First-principles data

Formula; Case; Method; Remark; Result
beta-silicon nitride; hafnium–magnesium complex (Hf_Si–Mg_Si), net charge 0 e; r²SCAN; such values missed their lab check; "initial-state ΔBE(N 1s) vs. defect-free crystal (single atom at r = 3.2 Å from defect center) 0.83 eV; initial-state N 1s core-level shift (CLS, binding-energy scale) from the perfect lattice for one atom in the shell 3.3 Å from the defect center, ranked 3rd of the shell's 3 site classes by decreasing value -1.80 eV; initial-state ΔEB(N 1s) w.r.t. perfect crystal (one atom at r = 3.3 Å from defect center, 2nd highest value of 3 site types at this r) -0.73 eV; nitrogen 1s initial-state core-level shift (CLS) in binding energy with respect to the pristine crystal, for the one atom with the highest value among 3 inequivalent types 3.3 Å from the center of the defect 0.35 eV; initial-state ΔBE(Si 2p) vs. defect-free crystal (single atom at r = 3.4 Å from defect center) 0.72 eV; initial-state contribution to the Si 2p XPS binding-energy shift from the pristine crystal, averaged over 2 atoms 4.0 Å from the defect centre -0.68 eV"
hexagonal gallium nitride; tungsten at an interstitial site (W_i), net charge 0 e; r²SCAN; "such values missed their lab check; metastable, as the same atoms form a lower defect"; "initial-state ΔBE(N 1s) vs. defect-free crystal (single atom at r = 1.8 Å from defect center) -0.41 eV; initial-state ΔBE(N 1s) vs. defect-free crystal (single atom at r = 2.2 Å from defect center) -0.16 eV; initial-state ΔBE(N 1s) vs. defect-free crystal (single atom at r = 2.3 Å from defect center) -0.10 eV; initial-state contribution to the N 1s XPS binding-energy shift from the pristine crystal, averaged over 2 atoms 3.0 Å from the defect centre -0.11 eV; nitrogen 1s initial-state chemical shift in binding energy, referenced to the perfect lattice and averaged over the 2 atoms in the lower-valued of 2 distinct sets lying 3.5 Å from the centre of the defect -0.11 eV; N 1s BE shift vs. defect-free bulk in the initial-state approximation (single atom 3.5 Å from the defect centre, higher-valued of 2 environments at this distance) -0.06 eV"